orthorhombic DyWB4 (Pbam)
functional: DFT (r2SCAN)
valence-band separation E_v1 − E_v2: 0.00 eV

tetragonal LaCuSi3 (I4mm)
functional: DFT (r2SCAN)
Si 3p PDOS per atom integrated over occupied states: 2.8
occupied Si 3p band center relative to the Fermi level: -4.11 eV

orthorhombic BaPdBi2 (Cmmm)
functional: r2SCAN+rVV10
bulk modulus K: 52 GPa

C9H8ClCoN3O3 (Cc)
functional: r2SCAN+rVV10
energy above the convex hull: 202 meV/atom
cohesive energy of the solid: 5.04 eV per atom
calculated density: 1.84 g/cc

monoclinic Y6PN2S3 (C2/m)
functional: DFT (r2SCAN)
elastic tensor component C11: 227 GPa
elastic tensor component C12: 42.6 GPa
elastic tensor component C13: 52.4 GPa
elastic tensor component C22: 208 GPa
elastic tensor component C23: 81.9 GPa
elastic tensor component C33: 193 GPa

orthorhombic La4Ni3Pt (Pmm2)
functional: DFT (r2SCAN)
G: 14.8 GPa
elastic modulus (E): 41.2 GPa
Poisson ratio: 0.39
calculated density: 8.21 g/cc
bulk modulus (K): 62.3 GPa
A^U: 1.7

orthorhombic Mg2(O2)F5 (Cmmm)
functional: DFT (r2SCAN)
electron DOS mass m_de: 11 mₑ
N_C (300 K): 9.6e+20 cm⁻³
E_CBM(opposite spin) − E_CBM: 0.71 eV
hole effective mass m_p*: 12 mₑ
density-of-states mass m_d* for holes: 14 mₑ
effective density of states for holes at T = 300 K: 1.3e+21 cm⁻³

tetragonal Ti2VPd (P4/mmm)
functional: DFT (r2SCAN)
density of states at the Fermi level: 0.84 per eV per atom

RbOsBr6 (R-3m)
functional: r2SCAN+rVV10 shifted to the HSE06 gap
n(0): 2.48
high-frequency relative permittivity: 6.16
index of refraction n for 589 nm light: 2.52
birefringence Δn at long wavelengths: 0.072
double refraction for 589 nm light: 0.304
direct-transition absorption onset at α = 1 × 10⁴ cm⁻¹: 1.55 eV

hexagonal Mg2PtGe (P6_3/mmc)
functional: DFT (r2SCAN)
formation energy from the elements: -0.61 eV per atom

KAcZnS3 (P21/m)
functional: r2SCAN+rVV10 shifted to the HSE06 gap
n (λ = 589 nm, E at 39° to a): 2.06
index of refraction at 589 nm for light polarized 49° from the c-axis: 2.20
RI at 589 nm (along b): 2.20

monoclinic SmPtF7 (P2_1/c)
functional: hybrid DFT (HSE06)
remark: 4f levels left out
calculated minimum direct energy gap: 4.70 eV
calculated band gap including spin-orbit coupling: 4.49 eV
calculated min. direct gap (incl. SOC): 4.49 eV

tetragonal TiVAl6 (P4/mmm)
functional: DFT (r2SCAN)
plasma energy ħω_p: 4.49 eV
RMS Fermi velocity: 5.27 ×10⁵ m/s
ρ_0λ product: 15.0 ×10⁻¹⁶ Ω m²
minimum plasma energy ħω_p: 4.37 eV
maximum plasma frequency: 4.71 eV
product of resistivity and electron mean free path along the most favourable axis: 14.0 ×10⁻¹⁶ Ω m²

Cs2Au2PaTe4 (C2/m)
functional: r2SCAN+rVV10
average volume per atom: 36.9 Å^3/atom

KBa2Ta3O10 (P4/mmm)
functional: r2SCAN shifted to the HSE06 gap
n(0): 1.97
high-frequency relative permittivity: 3.88
index of refraction n for 589 nm light: 2.01
birefringence Δn at long wavelengths: 0.042
double refraction for 589 nm light: 0.039
Abbe number V_d: 33

tetragonal GaCrVO6 (P4_2nm)
functional: r2SCAN+U shifted to the HSE06 gap
n(0): 2.89
high-frequency relative permittivity: 8.32
index of refraction n for 589 nm light: 3.02
birefringence Δn at long wavelengths: 0.191
double refraction for 589 nm light: 0.135
direct-transition absorption onset at α = 1 × 10⁴ cm⁻¹: 1.50 eV

rhombohedral Cu3NbTe3S (R3m)
functional: r2SCAN+rVV10
electron DOS mass m_de: 2.3 mₑ
N_C (300 K): 9e+19 cm⁻³
energy difference between the first and second conduction bands: 0.38 eV
hole effective mass m_p*: 0.43 mₑ
density-of-states mass m_d* for holes: 0.43 mₑ
effective density of states for holes at T = 300 K: 7e+18 cm⁻³

monoclinic Rb5KBr6 (C2/m)
functional: hybrid DFT (HSE06)
calculated minimum direct energy gap: 5.54 eV
calculated band gap including spin-orbit coupling: 5.37 eV
calculated min. direct gap (incl. SOC): 5.37 eV

LiMnFeO4 (Imma)
functional: r2SCAN+U
calculated minimum direct energy gap: 2.11 eV

monoclinic ScOI (C2/m)
functional: r2SCAN+rVV10
bulk-to-shear modulus ratio: 1.80
longitudinal sound velocity: 3.71 km/s
sound velocity v_T (shear mode): 2.10 km/s
v_m: 2.33 km/s
θ_D: 247 K
κ_L,min: 0.56 W/(m·K)

In5Ga2Sn2 (C2/m)
functional: DFT (r2SCAN)
remark: metallic, and in good metals electrons carry most of the heat
bulk-to-shear modulus ratio: 4.52
longitudinal sound velocity: 2.70 km/s
sound velocity v_T (shear mode): 1.12 km/s
v_m: 1.26 km/s
θ_D: 127 K
κ_L,min: 0.31 W/(m·K)

tetragonal NbFe2Pt9 (P4/mmm)
functional: DFT (r2SCAN)
PDOS(E_F) of niobium 4d orbitals per eV per atom of Nb: 0.29
PDOS(E_F) of iron 3d orbitals per eV per atom of Fe: 0.64
PDOS(E_F) of platinum 5d orbitals per eV per atom of Pt: 0.48

Mo2O3 (R-3c)
functional: r2SCAN+U
elastic tensor component C11: 242 GPa
elastic tensor component C12: 152 GPa
elastic tensor component C13: 183 GPa
elastic tensor component C33: 258 GPa
elastic tensor component C44: 116 GPa
elastic tensor component C14: -25.2 GPa

MgPtSi (Pnma)
functional: DFT (r2SCAN)
average volume per atom: 16.0 Å^3/atom